DFT results

formula & symmetry & system & functional & remark & result \\
\hline
elementary step Rh(CH$_{2}$CHCH$_{2}$)(CO)$_{2}$* → Rh(CH$_{2}$CHCH$_{2}$)(CO)* + CO* on Rh(211) at an O precoverage of 7.5 nm⁻² & - & 1.07 nm² surface supercell & harmonic transition-state theory on RPBE//rev-vdW-DF2 & the layer rearranges into a higher form than its reference, and a lower one may exist; may be too fast, as any rise to the separated fragments isn't counted & log10 k$_{fwd}$ (s⁻¹) at 200 °C 11.3; log10 k$_{fwd}$ (s⁻¹) at 300 °C 11.7; log10 k$_{fwd}$ (s⁻¹) at 400 °C 12.0; log10(s$_{r}$) at 300 °C, with s$_{r}$ the reactive sticking coefficient without blocking by the layer -6.7 \\
Ti (titanium) & P6$_{3}$/mmc, No. 194 & vacancy-mediated iridium diffusion, substitutional on the Ti site, paired with V_Ti & PBEsol on r²SCAN geometries & not checked against measurements; a lower path may be missing & E$_{m}$ in the (001) plane 0.95 eV; peak energy of the highest impurity–vacancy exchange step, measured from the most strongly bound impurity–vacancy pair 0.96 eV \\
the reaction AlH3(N(CH3)3)* → AlH3* + N(CH3)3* on Al-terminated γ-TiAl(110) precovered with 8.8 Cl per nm² & - & 1.37 nm² cell & harmonic transition-state theory on rev-vdW-DF2 & this method missed its lab check on clean surfaces' barriers; the surface itself rearranges; the layer rearranges into a lower form than its reference; an adsorbed state may be short-lived; it may split as it lands; the layer has a lower arrangement that the search missed; counts from the reactant's rearranged layer; the search may have missed a lower arrangement of the layer; may include a further rebuilding of the surface; the layer is metastable; only an estimate, as no saddle converged; may be too fast, as any rise to the separated fragments isn't counted & log10 k$_{fwd}$ (s⁻¹) at 200 °C 2.3; log10 k$_{fwd}$ (s⁻¹) at 300 °C 4.3; log10 k$_{fwd}$ (s⁻¹) at 400 °C 5.7 \\
non-crystalline InGaZnO$_{4}$ with 6.9 surface OH per nm² & - & reaction O-WCl4* + H2O → O-WCl3(OH)* + HCl (co-reactant's ligand exchange; following O-H* + WCl5 → O-WCl4* + HCl; the grafted W is bonded to one O and one OH of the surface), surface cell area 1.16 nm² & r²SCAN+rVV10 & not checked against measurements; one patch of a glass that a learned potential made; the reference surface relaxed to a lower form; the starting fragment isn't quite the equation's & reactant adsorption energy (negative if bound) -1.09 eV \\
H_i in the interfacial region of Al$_{2}$O$_{3}$ on Ge(001) & - & 5.8 Å into the amorphous Al2O3 from interface 2, the lower (001) face of Ge against Al2O3, bonded to 1 O at charge +1, bonded to 2 Al at charge -1, Fermi level at the VBM of Ge, against H2 molecules & r2SCAN & one site in one model; its depth differs with its charge; not checked against measurements & formation energy, charge state -1 2.02 eV \\
missing O atom near the interface of noncrystalline Al$_{2}$O$_{3}$ with the β-Ga$_{2}$O$_{3}$(-201) surface & - & 1.0 Å into the amorphous Al2O3 from interface 2, total charge 0, reaction: the O vacancy + H2 → 2 H on its cations & RPBE & one path at one site in one model; not checked against measurements & relative energy of the initial state (zero: separated neutral site and H$_{2}$ gas molecule) 0.84 eV; E$_{TS}$ relative to neutral site + H$_{2}$(g) 1.82 eV; energy of the final state with respect to the neutral site plus free H$_{2}$ -0.71 eV \\
amorphous SiOCN (hydrogen content 11 at.%, cell composition Si$_{40}$O$_{40}$N$_{18}$C$_{10}$H$_{14}$) & - & reaction Si-N + HBr → Si-Br + H-N of one molecule with one Si-N bond, for a representative 1.74 Å Si–N bond, attacked Si coordinated by 3 O and 1 N, leaving N by 1 H and 2 Si at 107° and 139° to the bond & r²SCAN+rVV10 & the glass is a bond-switching model; the attacked bond doesn't fully break & zero-point vibrational energy (ZPVE) correction to the saddle-point energy relative to the free molecule and the gas-free glass 0.01 eV; zero-point vibrational energy correction to the reaction energy (isolated molecule and bare glass as reactants) 0.18 eV \\
amorphous SiO2 with 4.1 OH per nm² & - & reaction O-H* + O-Ti(C5Me5)(OMe)2* → (O)2Ti(C5Me5)(OMe)* + MeOH (later ligand exchange; following O-H* + Ti(C5Me5)(OMe)3 → O-Ti(C5Me5)(OMe)2* + MeOH; the grafted Ti is bonded to one O of the surface), 1.45 nm² cell & HSE06-D3(BJ)//r²SCAN+rVV10 & r2SCAN+rVV10 missed its lab check on barriers; may be largely strain; one patch of a glass that a learned potential made & barrier height ΔE‡ 1.20 eV; E(TS) − E(adsorbed products) 0.17 eV \\